Calculated properties

We ran PBEsol on HSE06 geometries on a vacant Ga site adjacent to a B atom occupying a Ga lattice site in zinc blende gallium arsenide (charge 0, spin 3/2, about Cs symmetry, nucleus: Ga with 4 As at 2.44 to 2.49 Å, 2.49 Å from the atom with the most spin, mean of 2 alike) (remark: the ground state is unsure; not a gapped ground state in this method) and found that its N↑ − N↓ in the atom's Voronoi cell is 0.018 electrons.
We ran DD-PBE0 on HSE06 geometries on a Mg atom occupying a Si lattice site adjacent to C on the Si site in 4H-silicon carbide [#186] (4H polytype, charge +1, spin 3/2, on the hexagonal site of Si and the quasi-cubic site of Si, about Cs symmetry, nucleus: Si with 4 C at 1.85 to 1.88 Å, 1.85 Å from the atom with the most spin, mean of 2 alike) and found that its N↑ − N↓ in the atom's Voronoi cell is 0.022 electrons.
When a Cr atom occupying an Al lattice site in sapphire (alumina) (charge +1, spin 1, about C1 symmetry, nucleus: Al with 6 O at 1.83 to 2.01 Å, 2.83 Å from the atom with the most spin, mean of 2 alike) is calculated with DD-PBE0 on HSE06 geometries, the N↑ − N↓ in the atom's Voronoi cell is 0.002 electrons.
We ran HSE06 hybrid DFT on a Sc atom occupying a Hf lattice site adjacent to a La atom occupying a Hf lattice site in m-hafnium oxide (charge -1, spin 1/2, about C1 symmetry, nucleus: La with 7 O at 2.23 to 2.47 Å, part of the defect, 2.35 Å from the atom with the most spin) (remark: this charge is never the stable one) and found that its N↑ − N↓ in the atom's Voronoi cell is 0.024 electrons, its l = 0 projected spin population in the atom's PAW sphere is 0.003 electrons, its p-orbital spin population in the atom's PAW sphere is 0.015 electrons, its atomic d spin population ρ_d (PAW sphere) is 0.005 electrons and its N_f↑ − N_f↓ in the atom's PAW sphere is 0.003 electrons.
When Si on Hf's site next to Ti on Hf's site in HfSiO4 [I41/amd] (charge -1, spin 1/2, about Cs symmetry, nucleus: Si with 5 O at 1.69 to 1.94 Å and 1 Si at 2.55 Å, part of the defect, 3.31 Å from the atom with the most spin) is calculated with r2SCAN on HSE06 geometries, the N↑ − N↓ in the atom's Voronoi cell is 0.002 electrons.
We ran DD-PBE0 on HSE06 geometries on interstitial Cr adjacent to substitutional Zn in diamond cubic silicon (charge +1, spin 3/2, about C3v symmetry, nucleus: Cr with 1 Zn at 2.45 Å and 9 Si at 2.57 to 2.87 Å, part of the defect and with the most spin) (remark: may be spin-contaminated) and found that its N↑ − N↓ in the atom's Voronoi cell is 3.191 electrons.
We ran DD-PBE0 on HSE06 geometries on interstitial Cu adjacent to a Hf atom occupying a Si lattice site in quartz (silica) [#154] (charge +2, spin 1/2, about C1 symmetry, nucleus: Hf with 4 O at 1.88 to 2.02 Å, part of the defect, 2.97 Å from the atom with the most spin) and found that its N↑ − N↓ in the atom's Voronoi cell is -0.003 electrons.
When a Re atom occupying a Ga lattice site in IGZO [#10] (Ga and Zn ordered in rows, charge +2, spin 1, about Cs symmetry, nucleus: In with 6 O at 2.13 to 2.25 Å, 3.69 Å from the atom with the most spin, mean of 2 alike) is calculated with DD-PBE0 on HSE06 geometries, the N↑ − N↓ in the atom's Voronoi cell is 0.005 electrons.
We ran HSE06 hybrid DFT on a Sc atom occupying a Hf lattice site adjacent to a La atom occupying a Zr lattice site in ordered Hf0.5Zr0.5O2 [#7] (polar orthorhombic phase, Hf and Zr in alternate (001) planes, charge -1, spin 1/2, about C1 symmetry, nucleus: Hf with 7 O at 2.03 to 2.26 Å, 3.98 Å from the atom with the most spin) (remark: this charge is never the stable one) and found that its N↑ − N↓ in the atom's Voronoi cell is 0.007 electrons, its p-orbital spin population in the atom's PAW sphere is 0.002 electrons and its atomic d spin population ρ_d (PAW sphere) is 0.004 electrons.
We ran DD-PBE0 on HSE06 geometries on In on Sn's site next to In on Sn's site in rutile SnO2 [P42/mnm] (charge 0, spin 1, about Cs symmetry, nucleus: Sn with 6 O at 2.01 to 2.18 Å, 3.96 Å from the atom with the most spin) and found that its N↑ − N↓ in the atom's Voronoi cell is -0.006 electrons.
When a S atom occupying a N lattice site adjacent to a Ge atom occupying an Al lattice site in wurtzite aluminum nitride [#186] (charge -1, spin 1/2, about Cs symmetry, nucleus: S with 3 Al at 2.18 to 2.20 Å and 1 Ge at 2.52 Å, part of the defect, 2.52 Å from the atom with the most spin) is calculated with PBEsol on HSE06 geometries, the N↑ − N↓ in the atom's Voronoi cell is 0.126 electrons.
We ran DD-PBE0 on HSE06 geometries on Sc on La's site in hexagonal La2O3 [P-3m1] (charge -1, spin 1/2, about Cs symmetry, nucleus: La with 7 O at 2.34 to 2.84 Å, with the most spin) (remark: the cell is far too small for this state) and found that its N↑ − N↓ in the atom's Voronoi cell is 0.092 electrons.
We ran PBEsol on HSE06 geometries on Mn on Ga's site next to interstitial Li in wurtzite GaN [P63mc] (charge 0, spin 5/2, about Cs symmetry, nucleus: Mn with 4 N at 1.99 to 2.15 Å and 1 Li at 2.31 Å, part of the defect and with the most spin) and found that its N↑ − N↓ in the atom's Voronoi cell is 4.295 electrons.
When an Al atom occupying an Y lattice site in bixbyite yttrium oxide (charge +1, spin 1/2, on the Y site with 6 O at a mean 2.28 Å, about C1 symmetry, nucleus: Y with 6 O at 2.21 to 2.35 Å, 2.32 Å from the atom with the most spin) is calculated with HSE06 hybrid DFT, the N↑ − N↓ in the atom's Voronoi cell is -0.007 electrons, the l = 0 projected spin population in the atom's PAW sphere is -0.001 electrons, the p-orbital spin population in the atom's PAW sphere is -0.005 electrons, the atomic d spin population ρ_d (PAW sphere) is -0.008 electrons and the N_f↑ − N_f↓ in the atom's PAW sphere is 0.001 electrons.
When Cl on O's site next to a vacancy of O in monoclinic ZrO2 [P21/c] (charge 0, spin 1/2, on the O site with 3 Zr at a mean 2.09 Å and the O site with 3 Zr at a mean 2.09 Å, about C1 symmetry, nucleus: Zr with 6 O at 2.03 to 2.32 Å, 4.01 Å from the atom with the most spin) is calculated with HSE06 hybrid DFT, the N↑ − N↓ in the atom's Voronoi cell is -0.051 electrons, the l = 0 projected spin population in the atom's PAW sphere is -0.006 electrons, the p-orbital spin population in the atom's PAW sphere is -0.001 electrons and the atomic d spin population ρ_d (PAW sphere) is -0.028 electrons.
When substitutional Au in carbon [#227] (charge -1, spin 1, about C3v symmetry, nucleus: C with 4 C at 1.51 to 1.55 Å, 3.99 Å from the atom with the most spin, mean of 3 alike) is calculated with r2SCAN on HSE06 geometries, the N↑ − N↓ in the atom's Voronoi cell is 0.020 electrons.